HSE06 (partly with r2SCAN force constants) + T-matrix and Boltzmann transport run on sapphire (alumina), Si incorporated on the O sublattice, q = +4, Si relaxed off-site to a vacancy–interstitial-like geometry, no electron–phonon scattering, defect density 1e20 cm⁻³, isotropic average (remark: the same calculation in r2SCAN missed its lab check on dopants that give free carriers; the defect's scattering is probably a little low) finished: lattice thermal conductivity at 300 K with defect scattering from force-constant changes only = 24.5 W m⁻¹ K⁻¹
LAK on r2SCAN geometries run on In-Ga-Zn oxide (amorphous, 1:2:1 metal atomic ratio), O atom (bonded to 1 In and 2 Ga at 1.87 to 2.13 Å), defect-free, melt-quenched sample 1 (remark: such values missed their lab check; a learned potential made the glass) finished: ¹⁷O NMR quadrupolar coupling parameter C_Q = 6.50 MHz
HSE06 hybrid DFT run on an O vacancy in amorphous In-Ga-Zn oxide (In:Ga:Zn = 1:3:2), mean over 4 sites with 2 Ga + 1 Zn around the O site (remark: a learned potential made the glass; not checked against measurements) finished: lowest single-hop vacancy migration barrier, charge +2 = 0.48 eV
RPBE ΔSCF on r2SCAN+rVV10 geometries run on bare RuAl(110), F atom (bonded to Si, and to Ru of the surface) of intact adsorbed SiF4, coverage 1.00 per nm² (remark: its lab check passed, but had no case like this; partly dissociated, with a bond stretched by over 18%; at best metastable, as a reacted form is lower) finished: F 1s XPS peak position on a Fermi-referenced binding-energy scale calibrated with one measured line = 685.26 eV
ωB97M-V//r2SCAN+rVV10 run on hydroxylated monoclinic-phase ZrO₂ (1̄11), bridging OH site density 4.5 per nm², reaction O-H* + O-Hf(NMe2)3* → (O)2Hf(NMe2)2* + HNMe2 (later ligand exchange; following O-H* + Hf(NMe2)4 → O-Hf(NMe2)3* + HNMe2; the grafted Hf is bonded to two O of the surface), A = 1.33 nm² per surface cell (remark: not checked against measurements; may be largely strain) finished: reaction energy including product desorption = 1.37 eV, reaction energy with products still adsorbed = 0.26 eV, ΔE_des of the gaseous product = 1.11 eV
DFT (PBEsol) run on Rh_5 on clean RuO₂(110), lowest-energy geometry found, no chemical reaction with the support (remark: the same calculation in r2SCAN+rVV10 missed its lab check; the slab's magnetism may be an artefact) finished: formation energy per metal atom (reference: bulk metal) = 1.46 eV, average energy per atom needed to remove all atoms of the cluster from the surface to vacuum as free atoms = 5.22 eV, dissociation energy into adsorbed 3-atom and 2-atom clusters = 2.60 eV
RPBE on rescaled rev-vdW-DF2 geometries run on substitutional B at the Pt site 1.0 Å below the Si-terminated PtSi(011) surface, indices refer to a cell with b < a < c (remark: the same calculation in rev-vdW-DF2 missed its lab check on pure metals; a host atom moved far off its site) finished: ΔE_sub (B from BH₃(g) − 3/2 H₂(g), Pt to Pt(s)) = 1.55 eV, energy of segregation from the corresponding site 4.0 Å deep to this site (negative if favorable) = -0.11 eV
r2SCAN meta-GGA run on a-InGaZnO₄ cooled at a rate of 270 × 10¹² K/s, O atom (bonded to 2 In and 1 Zn; to 2 In and 2 Zn without the defect; 3.41 Å from the defect) at an O vacancy holding two H (charge +2; as one H on metal and a hydroxyl; the missing O was bonded to 1 In, 1 Ga and 2 Zn; nearest metals Ga at 1.8 Å, Zn at 2.1 Å, In at 2.3 Å, Zn at 2.5 Å and Zn at 3.3 Å) (remark: such values missed their lab check; a learned potential made the glass) finished: ¹⁷O NMR quadrupolar coupling parameter C_Q = 4.47 MHz, quadrupole asymmetry parameter η = 0.44